DFT results

At the r2SCAN+rVV10 level, RuO4 adsorbed on a full inhibitor layer of butylphosphonic acid (bound by BuPO3H2 + OH* → PC4H10O3* + H2O; 0.7 per nm²) on methyl-functionalized amorphous SiO2 (model of SiOCH) with 2.8 Si-CH3/nm² and 1.4 OH/nm² (supercell area of 1.45 nm²) (remark: not checked against measurements; one patch of a glass that a learned potential made; the slab may have a lower form) shows an adsorption energy for molecular (undissociated) adsorption, negative if favorable of -0.43 eV.

At the r2SCAN+rVV10 level, (cyclopentadienyl)tris(dimethylamido)zirconium adsorbed on pristine W(110) (supercell area of 1.13 nm²) (remark: crowded by its periodic images; the adsorbed molecule has a nearly broken bond) shows an adsorption energy for molecular (undissociated) adsorption, negative if favorable of -4.31 eV.